First-principles data

r²SCAN gives CaLa₃Al₈ (P3m1) a plasma frequency of 2.94 eV, a rms Fermi velocity of 3.76 ×10⁵ m/s, a resistivity times mean free path of 23.4 ×10⁻¹⁶ Ω m², a lowest plasma frequency of 2.92 eV, a highest plasma frequency of 2.98 eV and a resistivity times mean free path along best axis of 22.6 ×10⁻¹⁶ Ω m². r²SCAN+rVV10 predicts that UO₂(SeO₃) (P2₁/m) has an electron mass within layers of 28 m_e, an electron density of states mass of 24 m_e, an effective density of conduction states at 300 K of 3e+21 per cm³, a distance to the next conduction band of 0.00 eV, a hole mass of 3.0 m_e and a hole mass within layers of 2.6 m_e. r²SCAN gives ThNiPH (P4/nmm) a permittivity at 633 nm (ε1) of -2.8 and a permittivity at 633 nm (ε2) of 26. r²SCAN gives Ti3Co2 (P4/mmm) a net moment of 0.32 μB/atom. r²SCAN gives Sr₂Ag₄Sn₃Bi (P4̄m2) a resistivity times mean free path along worst axis of 25.8 ×10⁻¹⁶ Ω m². r²SCAN shifted to the HSE06 gap gives Na2Ga2O2SeS (Pm) a refractive index at long wavelengths of 1.94, an electronic permittivity of 3.78, a refractive index at 589 nm of 2.01, a birefringence at long wavelengths of 0.224, a birefringence at 589 nm of 0.269 and a Abbe number of 20. r²SCAN predicts that MnAl (I4₁/amd) has an energy of formation of -0.29 eV/atom. As measured, MnAl (phase not stated) has a formation enthalpy of -43.4 kJ/mol. r²SCAN predicts that FrLa(SeO4)2 (P-3) has a calculated least direct gap of 4.95 eV, a calculated band gap with spin-orbit coupling of 4.90 eV and a calculated least direct gap with spin-orbit coupling of 4.90 eV. HSE06 gives KLuCu₂Sb₂ (P3̄m1) a calculated band gap of 0.00 eV. r²SCAN gives LaPd₃Sn₂ (C2/m) an electrons per atom (filled shells, Sn 5s) of 1.4, a band centre from the Fermi level (filled shells, Sn 5s) of -7.73 eV, an electrons per atom (filled shells, Sn 5p) of 2.7 and a band centre from the Fermi level (filled shells, Sn 5p) of -2.94 eV. r²SCAN predicts that Ti₆Au₂ON (Fm3̄m) has an energy of formation of -1.29 eV/atom. r²SCAN+U predicts that Li4Fe3Cr3Nb2O16 (Cm) has an other spins edge below the valence band top of 0.43 eV and an other spins edge above the conduction band bottom of 0.38 eV.